First-principles data

alpha-quartz SiO2 (P3221), Mg on Si's site next to N on O's site, charge -1, spin 1, about C1 symmetry, nucleus: O with 1 Si at 1.56 Å and 1 Mg at 1.86 Å, 2.85 Å from the atom with the most spin by r2SCAN on HSE06 geometries (remark: in a test radical the isotropic part was over 25% off the all-electron value) => isotropic ¹⁷O HFCC -10.1 MHz, anisotropic ¹⁷O hyperfine coupling constant b (A∥ = a + 2b) -4.52 MHz
monoclinic O2Zr (P21/c), point defect Fe(Zr), charge -1, spin 5/2, about C1 symmetry, nucleus: O with 3 Zr at 2.13 to 2.24 Å and 1 Fe at 2.17 Å, 2.17 Å from the atom with the most spin by DD-PBE0 on HSE06 geometries => isotropic ¹⁷O HFCC -8.01 MHz, anisotropic ¹⁷O hyperfine coupling constant b (A∥ = a + 2b) -2.61 MHz, ¹⁷O quadrupolar coupling constant CQ -1.00 MHz, site spin magnetisation (Voronoi-cell integration) 0.080 electrons
monoclinic HfO2, point defect Fe(i), charge +1, spin 3/2, about Ci symmetry, nucleus: O with 4 Hf at 2.16 to 2.26 Å, 3.11 Å from the atom with the most spin, mean of 2 alike by HSE06 => isotropic ¹⁷O HFCC 1.33 MHz, anisotropic ¹⁷O hyperfine coupling constant b (A∥ = a + 2b) -0.17 MHz, site spin magnetisation (Voronoi-cell integration) -0.010 electrons, p-orbital spin population in the atom's PAW sphere -0.004 electrons
bixbyite In2O3 (Ia-3), N on O's site, charge +3, spin 1, about C1 symmetry, nucleus: O with 1 N at 1.26 Å and 1 In at 2.37 Å, 1.26 Å from the atom with the most spin by HSE06 => isotropic ¹⁷O HFCC -26.7 MHz, anisotropic ¹⁷O hyperfine coupling constant b (A∥ = a + 2b) 26.8 MHz, ¹⁷O quadrupolar coupling constant CQ -7.40 MHz, EFG asymmetry parameter η 0.16, site spin magnetisation (Voronoi-cell integration) 0.581 electrons, atomic s spin population ρs (PAW sphere) 0.009 electrons
alpha-Al2O3, point defect Mg(Al), charge +1, spin 1, about C1 symmetry, nucleus: O with 4 Al at 1.88 to 2.04 Å, 6.87 Å from the atom with the most spin by r2SCAN on HSE06 geometries (remark: in a test radical the isotropic part was over 25% off the all-electron value) => isotropic ¹⁷O HFCC -14.9 MHz, anisotropic ¹⁷O hyperfine coupling constant b (A∥ = a + 2b) -16.1 MHz
wurtzite OZn, point defect As(O), charge +1, spin 1, about C1 symmetry, nucleus: O with 4 Zn at 1.94 to 2.00 Å, 3.2 Å from the atom with the most spin by DD-PBE0 on HSE06 geometries => isotropic ¹⁷O HFCC -13.3 MHz, anisotropic ¹⁷O hyperfine coupling constant b (A∥ = a + 2b) -5.95 MHz, ¹⁷O quadrupolar coupling constant CQ -1.17 MHz, site spin magnetisation (Voronoi-cell integration) 0.074 electrons
rutile GeO2 (P42/mnm), (H(i) + N(O)) complex, charge +1, spin 1/2, about Cs symmetry, nucleus: O with 3 Ge at 1.89 to 1.91 Å, 2.66 Å from the atom with the most spin, mean of 2 alike by DD-PBE0 on HSE06 geometries => isotropic ¹⁷O HFCC -6.65 MHz, anisotropic ¹⁷O hyperfine coupling constant b (A∥ = a + 2b) -3.78 MHz, ¹⁷O quadrupolar coupling constant CQ 7.86 MHz, site spin magnetisation (Voronoi-cell integration) 0.019 electrons
sinoite (N2OSi2), (V(O) + N(O)) complex, charge 0, spin 1/2, about Cs symmetry, nucleus: O with 2 Si at 1.63 Å, 5.17 Å from the atom with the most spin, mean of 2 alike by HSE06 => isotropic ¹⁷O HFCC -2.40 MHz, anisotropic ¹⁷O hyperfine coupling constant b (A∥ = a + 2b) -0.41 MHz, ¹⁷O quadrupolar coupling constant CQ -5.48 MHz, EFG asymmetry parameter η 0.06, site spin magnetisation (Voronoi-cell integration) 0.002 electrons, p-orbital spin population in the atom's PAW sphere 0.002 electrons
monoclinic Ga2O3, (V(O) + V(Ga)) complex, charge 0, spin 1/2, on the Ga site with 4 O at a mean 1.84 Å and the O site with 3 Ga at a mean 1.91 Å, about Cs symmetry, nucleus: O with 2 Ga at 1.96 to 1.98 Å, with the most spin by DD-PBE0 on HSE06 geometries => isotropic ¹⁷O HFCC -49.4 MHz, anisotropic ¹⁷O hyperfine coupling constant b (A∥ = a + 2b) -136 MHz, ¹⁷O quadrupolar coupling constant CQ -14.7 MHz, site spin magnetisation (Voronoi-cell integration) 0.937 electrons
anatase O2Ti, point defect Cu(Ti), charge -2, spin 1/2, about C2v symmetry, nucleus: O with 2 Ti at 1.85 to 1.92 Å and 1 Cu at 1.98 Å, 1.98 Å from the atom with the most spin, mean of 2 alike by HSE06 => isotropic ¹⁷O HFCC -38.1 MHz, anisotropic ¹⁷O hyperfine coupling constant b (A∥ = a + 2b) -6.54 MHz, ¹⁷O quadrupolar coupling constant CQ -1.73 MHz, EFG asymmetry parameter η 0.32, site spin magnetisation (Voronoi-cell integration) 0.036 electrons, atomic s spin population ρs (PAW sphere) 0.004 electrons
GaInO4Zn (P2/m), (Zn(Ga) + Al(Ga)) complex, Ga and Zn ordered in rows, charge 0, spin 1/2, about Cs symmetry, nucleus: O with 1 Al at 1.93 Å and 3 Zn at 1.99 to 2.00 Å, 2.51 Å from the atom with the most spin by PBEsol on HSE06 geometries => isotropic ¹⁷O HFCC -6.71 MHz, anisotropic ¹⁷O hyperfine coupling constant b (A∥ = a + 2b) -16.9 MHz, ¹⁷O quadrupolar coupling constant CQ -2.68 MHz, site spin magnetisation (Voronoi-cell integration) 0.103 electrons
rock-salt MgO, point defect C(O), charge 0, spin 1, about D3d symmetry, nucleus: O with 6 Mg at 2.10 Å, 5.95 Å from the atom with the most spin, mean of 6 alike by HSE06 => isotropic ¹⁷O HFCC -0.24 MHz, anisotropic ¹⁷O hyperfine coupling constant b (A∥ = a + 2b) -0.16 MHz, ¹⁷O quadrupolar coupling constant CQ -0.01 MHz, site spin magnetisation (Voronoi-cell integration) 0.001 electrons, p-orbital spin population in the atom's PAW sphere 0.001 electrons